First-principles data

DD-RSH-CAM predicts that Ni substituting for C (2-fold site) in Mg2C3 (Pnnm) (1 in 24) has a calculated HOMO-LUMO gap of 1.635 eV.
HSE06 gives As1 In7 P4 Sb2 (#8) a calculated largest gap near E$_F$ of 0.383 eV and a calculated HOMO-LUMO gap of 0.383 eV.
LDA predicts that neutral $\mathrm{Ta_{Al}}$ in Al1 Ta2 W1 (#123) (calculated in a cell of 32 atoms) has an electronic DOS in a window of about ±0.4 eV centered on the Fermi energy of 0.627 states/eV per atom.
r²SCAN predicts that Cu2 Mg1 S4 Si1 (#121) has a direction-averaged hole mass m$_h$ (harmonic mean) of 0.754 m_e.
r²SCAN predicts that $\mathrm{Hf_{Zr}}$ (15-fold site) in Co1 Ge2 Zr2 (#12) (dopant: Hf, 12.5%) has an electronic DOS in a window of about ±0.4 eV centered on the Fermi energy of 0.628 states/eV per atom.
PBEsol predicts that F substituting for O (site 4 of 8) in HfTiGe2O8 (Cm) (1 in 24) has a net magnetic moment of the simulation cell (spin only) of 1 μ_B and a largest on-site spin moment of 0.375 μ_B.
MS-PBEl predicts that S substituting for N (next to 6 Mo) in TiMo3N4 (P63/mmc) (1 in 16) (remark: doubtful: it includes the strain energy of another functional's geometry) has a substitution energy of 1.7 eV.
r²SCAN predicts that neutral $\mathrm{V_{Fe}}$ in Co3 Fe1 Si4 (#146) (calculated in a cell of 32 atoms) has an electronic DOS in a window of about ±0.4 eV centered on the Fermi energy of 0.341 states/eV per atom, a spin polarization near the Fermi level of -9.53 % and a largest on-site spin moment of 0.792 μ_B.
PBEsol predicts that neutral $\mathrm{Ar_{i}}$ in Al1 As4 In4 P1 (#8) (supercell size: 30 atoms, reference: pure elements) has a ΔE$_f$ of 3.1 eV.
r²SCAN+D3(BJ) gives a neutral O interstitial in Sr2Ir3AgGa4 (P-4m2) (30-atom cell, from the pure elements) (remark: doubtful: it includes the strain energy of another functional's geometry) a ΔE$_f$ of -2.2 eV.
HSE06 gives P substituting for Te (next to 3 Pd) in HfPdTe4 (P-3m1) (1 in 16) an electronic DOS in a window of about ±0.4 eV centered on the Fermi energy of 0.233 states/eV per atom.
HSE06 predicts that a (11$\bar{2}$0)-oriented La1 Si1 Zn1 surface (#187) (slab thickness = 10.4 Å) (remark: doubtful: it includes the strain energy of another functional's geometry) has an E$_{surf}$ of 1.3 J m-2.